Computed values

formula; symmetry; system; method; remark; mean electron mass [electron masses]
Mo4S3Se2Te3; Pm, no. 6; biaxially strained by +3% in the (001) plane; LDA; doubtful; 0.61
KAgO; I4/mmm; -; r2SCAN+D3(BJ)-ATM+SOC; -; 0.62
In6Ga2Se5S3; P3m1, no. 156; +3% strain applied along the [1-100] axis; PBE+D3(BJ); doubtful: the gap is so narrow that the bands may be inverted; 0.07
MgCdZn4O6; P3m1, no. 156; -; GGA-PBE; -; 0.17
BaSrIn2As2; Pm, no. 6; -; GGA-PBEsol; -; 0.35
HgCl; I4/mmm; +2% biaxial strain in the (100) plane, other dimensions held; LDA; -; 0.69
Pb2CdAs2; Cmc2_1, no. 36; -; rev-vdW-DF2; doubtful; 0.34
Ga2AlN3; Immm, no. 71; -; r²SCAN; -; 0.30
PbGeO2; P4/nmm; -; vdW-DF-cx; -; 0.29
CsCNS; Pnma, no. 62; biaxially strained by +0.5% in the (001) plane; GGA-PBEsol; -; 0.88
Li8ZrO6; R-3, no. 148; under 9 GPa; GGA-PBE; doubtful; 1.88
W2Mo2Se7Te; Cm, no. 8; -; rVV10; doubtful; 0.61
delafossite CuRhO2; -; -; GGA-PBEsol; -; 0.53
Na2CdSnSe4; I-42m, no. 121; using the Na2CdSnTe4 cell parameters; GGA-PBEsol; -; 0.17
MgCd2Zn3O6; R3, no. 146; -; GGA-PBE; -; 0.14
LaTi2TaO8; I-4m2; -; GGA-PBEsol; -; 1.05